{"formula": "In2ZnSnN4", "sg": "Pm", "xc": "DFT (r2SCAN)", "formation energy [eV per atom]": -0.05}
{"formula": "Ti2Ru", "sg": "P4/mmm, No. 123", "xc": "PET-OMAD-S (machine-learned potential)", "formation energy [eV per atom]": -0.49}
{"formula": "Ti2VAlC2", "sg": "P3m1, No. 156", "xc": "DFT (PBEsol)", "formation energy [eV per atom]": -0.77}
{"formula": "CsSnAlF6", "sg": "P1, No. 1", "xc": "DFT (PBEsol)", "formation energy [eV per atom]": -2.99}
{"formula": "TaNi2", "sg": "Fd-3m, No. 227", "xc": "mBEEF", "formation energy [eV per atom]": -0.22}
{"formula": "ordered Zr0.25Ti0.75TaSi", "sg": "I4mm, No. 107", "xc": "PET-OMat-S (machine-learned potential)", "formation energy [eV per atom]": -0.54}
{"formula": "BaSrScSbO6", "sg": "Cm, No. 8", "xc": "DFT (LDA)", "remark": "doubtful: it includes the strain energy of another functional's geometry", "formation energy [eV per atom]": -3.11}
{"formula": "TaRuNiAl", "sg": "F-43m", "xc": "DFT (PBEsol)", "formation energy [eV per atom]": -0.47}
{"formula": "Rb2KTeH", "sg": "P4/mmm, No. 123", "xc": "PET-OMat-S (machine-learned potential)", "formation energy [eV per atom]": -0.67}
{"formula": "TiFe2Pb", "sg": "Fm-3m, No. 225", "xc": "DFT (r2SCAN)", "formation energy [eV per atom]": 0.31}
{"formula": "MgZrAu2Si2", "sg": "P-6m2, No. 187", "xc": "r2SCAN-L", "remark": "doubtful: it includes the strain energy of another functional's geometry", "formation energy [eV per atom]": -0.45}
{"formula": "Li2CuNi5", "sg": "I4/mmm, No. 139", "xc": "DFT (PBEsol)", "formation energy [eV per atom]": 0.06}
{"formula": "Tl2Pb2S3", "sg": "C2/m, No. 12", "xc": "vdW-DF-cx", "formation energy [eV per atom]": -0.58}
{"formula": "ordered LiSnBr0.5Cl2.5", "sg": "P1, No. 1", "xc": "r2SCAN+rVV10", "formation energy [eV per atom]": -1.53}
{"formula": "RaSnO3", "sg": "Pm-3m, No. 221", "xc": "r2SCAN+D3(BJ)-ATM", "formation energy [eV per atom]": -2.42}
{"formula": "SrCaMgP2", "sg": "Cmc21", "xc": "PET-OMat-S+D3(BJ) (machine-learned potential)", "formation energy [eV per atom]": -1.12}
{"formula": "Ta3Mo4", "sg": "R-3m, No. 166", "xc": "DFT (LDA)", "remark": "doubtful: it includes the strain energy of another functional's geometry", "formation energy [eV per atom]": -0.17}
{"formula": "MgLaGe2", "sg": "P4/mmm", "xc": "DFT (r2SCAN)", "formation energy [eV per atom]": -0.47}
{"formula": "rock-salt tantalum carbide", "xc": "hybrid DFT (HSE06)", "formation energy [eV per atom]": -0.74, "observed": "formation enthalpy -34 kcal/mol, or -0.737 eV/atom (298 K)"}
{"formula": "CuAgHgSnSe4", "sg": "I-4, No. 82", "xc": "DFT (LDA)", "formation energy [eV per atom]": -0.22}
{"formula": "ZrTi2S2Se4", "sg": "C2, No. 5", "xc": "rev-vdW-DF2", "remark": "doubtful: it includes the strain energy of another functional's geometry", "formation energy [eV per atom]": -1.31}
{"formula": "V5Mg", "sg": "Cmmm, No. 65", "xc": "PET-MAD-S 1.6 (machine-learned potential)", "formation energy [eV per atom]": 0.21}
{"formula": "Ta2V3Co", "sg": "R-3m, No. 166", "xc": "r2SCAN+rVV10", "formation energy [eV per atom]": -0.16}
{"formula": "ordered ScTlS0.5Se1.5", "sg": "P3m1, No. 156", "xc": "PET-OMAD-S (machine-learned potential)", "formation energy [eV per atom]": -1.29}